formula	space group	system	functional	result
Ga1 N2 Sc1	P3m1, trigonal	(11$\bar{2}$0) slab, 10.1 Å thick film	optB86b-vdW	computed smallest direct gap 1.820 eV
LaGa2	P6/mmm	-	DFT-PBE	density of states within about 0.2 eV of the Fermi level 0.546 states/eV per atom; mean Fermi velocity 4.561 10⁵ m/s
Ge2 Si2 Ti1 Zr1	C2, monoclinic	(100) slab, 8.7 Å thick film	DFT-PBE	work function 4.00 eV
Co1 Fe2 Mn2	C2/m, monoclinic	(110) slab, 11.1 Å thick film	DFT-PBEsol	surface energy 3.17 J/m²